{"compound": "Sn₄PtS₈Se₂", "space_group": "#8", "system": "substitutional bromine impurity at the selenium site (Br_Se) (site 2 of 2), 1 in 4", "method": "r2SCAN", "computed largest spacing between adjacent energy levels near the Fermi level [eV]": 1.349, "computed energy separation between the highest filled and lowest empty states [eV]": 0.000}
{"compound": "PbCd₃Se₂Te₂", "space_group": "#8", "system": "substitutional phosphorus impurity at the selenium site (P_Se) (4-fold site), 1 in 8", "method": "r2SCAN+rVV10", "remark": "doubtful", "computed largest spacing between adjacent energy levels near the Fermi level [eV]": 0.280}
{"compound": "(100)-oriented BaAgSF surface", "space_group": "#129", "system": "8.4 Å film", "method": "HISS", "computed bandgap energy [eV]": 2.8}
{"compound": "Fe5B2", "space_group": "Cmmm", "system": "(100) surface, 7.2 Å film", "method": "r2SCAN", "electronic DOS in a window of about ±0.2 eV centered on the Fermi energy [states/eV per atom]": 0.557, "degree of spin polarisation around EF [%]": -43.23, "largest atomic spin magnetic moment [μ_B]": 3.198}
{"compound": "YB₆", "space_group": "#221", "method": "HSE06", "electronic DOS in a window of about ±0.4 eV centered on the Fermi energy [states/eV per atom]": 0.104}
{"compound": "Cs3Bi2Cl9", "space_group": "P321", "system": "(10-11) surface, 10.8 Å film", "method": "N12-SX", "remark": "doubtful: it includes the strain energy of another functional's geometry", "γ_surf [J/m^2]": 0.1}
{"compound": "Ba₄MgAg₂", "space_group": "#194", "system": "substitutional gold impurity at the silver site (Au_Ag), 1 in 12", "method": "HSE06", "electronic DOS in a window of about ±0.4 eV centered on the Fermi energy [states/eV per atom]": 0.826}
{"compound": "Sc₄InC₂S", "space_group": "#187", "system": "substitutional zinc impurity at the indium site (Zn_In), 1 in 4", "method": "HISS", "electronic DOS in a window of about ±0.4 eV centered on the Fermi energy [states/eV per atom]": 0.172}